First-principles data

Calculations on CuSn2As3 [Cc] with LDA yield a computed energy of the lowest unoccupied state relative to the highest occupied state of 0.000 eV.
Calculations on Ba4OS3 [P-43m, #215] with AM05 yield a bulk modulus K of 35 GPa.
With r2SCAN, we obtain for the HgSnTe4Tl2 (100) surface [I-42m, #121] (12.6 Å thick layer) a γ_surf of 0.2 J m-2.
With MACE-MPA-0+D3(BJ) (machine-learned potential), we obtain for LiCaAs [P4/nmm] a second-order elastic constant C44 of 37.56 GPa, a Poisson's ratio (Voigt–Reuss–Hill average) of 0.211, a longitudinal acoustic velocity (polycrystalline average) of 5.296 km s⁻¹, a transverse elastic wave velocity in the polycrystal of 3.207 km s⁻¹ and a Debye temperature from elastic constants of 389.2 K.
Calculations on the (100) surface of Ti8AlSb2 [C2/m] (13.3 Å film) with HSE06 yield an E_vac − E_F of 3.9 eV.
Calculations on the BeGeN2 (010) surface [Pna2_1, #33] (14.8 Å thick layer) with optB86b-vdW yield an electron affinity χ of 3.5 eV.
With PBEsol, we obtain for the (10-10) surface of MgZn2F6 [P-31m] (17.7 Å film) an ionization potential of 7.8 eV.
Calculations on AsIn4NSb2 [Pm, #6] with r2SCAN yield a V/N of 28 Å3/atom.
With Stillinger-Weber (force field), we obtain for the ordered Cd0.5Zn0.5Se (100) surface [Pmn2_1, #31] (8.2 Å thick layer) a γ_surf of 0.8 J m-2.
Calculations on the AlRh2Ta (100) surface [I4/mmm, #139] (4.0 Å thick layer) with mBEEF yield a N(E) within ~0.2 eV of E_F of 1.152 states/eV per atom.
Calculations on B4FeW7 [Amm2, #38] (far configuration) with MS-PBEl yield a N(E) within ~0.4 eV of E_F of 0.512 states/eV per atom, a spin polarization around the Fermi energy of -4.34 %, a M_tot per cell of 4.075 μ_B and a largest on-site spin moment of 2.031 μ_B.
Calculations on ordered Ta0.5Nb1.5Ru [Amm2, #38] with PBEsol yield a bulk modulus K of 238 GPa.
Calculations on a neutral gallium antisite on the calcium site (Ga_Ca) in Ca2Ga7Zn [P-4m2, #115] (30-atom supercell) with r2SCAN+SOC yield a N(E) within ~0.4 eV of E_F of 0.244 states/eV per atom.
With HSE06, we obtain for a neutral oxygen self-interstitial (O_i) in BeO [Pm-3n, #223] (O-rich limit, 48-atom supercell) an energy of formation of 2.0 eV.
Calculations on platinum at the silicon position (Pt_Si) in chalcopyrite-type P2SiZn (1-in-10 replacement) with MS-PBEl yield a computed largest energy gap near the Fermi level of 0.844 eV and a computed energy of the lowest unoccupied state relative to the highest occupied state of 0.149 eV. In experiments on undoped P2SiZn (chalcopyrite, I-42d), the band gap is 2.1 eV.
With SevenNet-l3i5 (machine-learned potential), we obtain for molybdenum at the zinc position (Mo_Zn) in chalcopyrite As2SnZn (1-in-8 replacement) a substitutional energy of 1.6 eV.
With HSE06, we obtain for a (010) film of TaIr2 (about 12 Å thick) a N(E) within ~0.2 eV of E_F of 0.349 states/eV per atom.
Calculations on the F4O2Rb2Te (101) surface [I4/m, #87] (10.2 Å thick layer) with HISS+SOC yield an electron affinity χ of 1.9 eV.
With PBEsol, we obtain for a neutral vacancy on the gallium sublattice (V_Ga) (next to 3 P and 1 Sb) in AsGa8P6Sb [Amm2, #38] (32-site supercell, all Δμ = 0 relative to the elemental phases) an energy of formation of 2.7 eV.
With vdW-DF-cx, we obtain for the Al6As5P (100) surface [C2, #5] (6.0 Å thick layer) an electron affinity χ of 5.0 eV.
Calculations on Cd4S3Se2Zn [Cm, #8] with PET-MAD-S 1.6 (machine-learned potential) yield a ΔH_f of -0.8 eV atom⁻¹.
With r2SCAN, we obtain for MnPd4Zn3 [Pmmm, #47] a bulk modulus K of 155 GPa.
Calculations on the MoTa3W4 (110) surface [P4/mmm, #123] (4.5 Å thick layer) with HSE06 yield an E_vac − E_F of 4.7 eV.
Calculations on Cs2H2SSe [P-1] with PBEsol (remark: doubtful) yield a directional harmonic mean hole mass ⟨1/m_h*⟩⁻¹ of 1.011 m_0.